First-principles data

Within HSE12, the point defect P_Si (site 2 of 2) in trigonal Ge9Si2C (No. 156) (site fraction 1/6) is found to have a density of states within about 0.4 eV of the Fermi energy of 0.100 states/eV per atom.
the rhombohedral CoNiCu3 (11-20) surface (No. 160) (5.0 Å thick layer) was studied in PBEsol, where its surface energy per unit area equals 2.3 J m⁻².